Computed values

Sr3Si2As4 in C2/c, (001) surface, 9.3 Å film by r2SCAN → surface formation energy 0.46 J/m2
tetragonal Zr2Rh2Ag in P4/mbm, (100)-oriented surface, thickness t = 11.2 Å by HSE06 (remark: doubtful: it includes the strain energy of another functional's geometry) → surface formation energy 1.90 J/m2
tetragonal CaZr4Zn5 in P4/mmm, (101)-oriented surface, thickness t = 9.9 Å by OFR2 (remark: doubtful: it includes the strain energy of another functional's geometry) → surface formation energy 1.69 J/m2
orthorhombic Ti3Co in Imm2, (100)-oriented surface, thickness t = 8.6 Å by PBEsol → surface formation energy 2.29 J/m2